- Sr3ZrSn2O9 (Cmmm), +2% biaxial strain in the (010) plane: GGA-PBEsol longest Sr bond length in the first coordination shell 2.953 Å, strain component in the direction normal to (010) -1.396 %
- TiSSe, freestanding sheet: PBE+SOC (remark: doubtful) workfunction 5.4 eV
- VTiCa2O6 (P-1): PBE+U V/N 11 A^3/atom
- Ca3CoCrO6 (R-3c): r2SCAN meta-GGA maximum local spin moment 2.850 μB